At the harmonic transition-state theory on r2SCAN+rVV10//rev-vdW-DF2 level, the elementary step CCHCCCH(C)O* + * → CCHCC* + CCHO* on Ru(101̄5) (remark: the same calculation in rev-vdW-DF2 missed its lab check on barriers) shows a 200 °C forward rate constant, log10(k/s⁻¹) of 8.6, a 300 °C forward rate constant, log10(k/s⁻¹) of 9.5, a 400 °C forward rate constant, log10(k/s⁻¹) of 10.1 and a 300 °C reverse rate constant per site at unit coverages, log10(k/s⁻¹) of -2.2.
According to harmonic transition-state theory on r2SCAN+rVV10//rev-vdW-DF2, the reaction step from MoOCl₄* and AlH₃* to AlH₃Cl* and MoOCl₃* on the Mo(110) facet (remark: the same calculation in rev-vdW-DF2 missed its lab check on barriers; the barrier may be far too high, as the path may not begin at the reactant's lowest pose; only an estimate, as no saddle converged) has a log₁₀(k1/s⁻¹), forward step, per site with θ = 1 for each adsorbed reactant, T = 200 °C of 4.3, a log₁₀(k1/s⁻¹), forward step, per site with θ = 1 for each adsorbed reactant, T = 300 °C of 5.6 and a log₁₀(k1/s⁻¹), forward step, per site with θ = 1 for each adsorbed reactant, T = 400 °C of 6.6.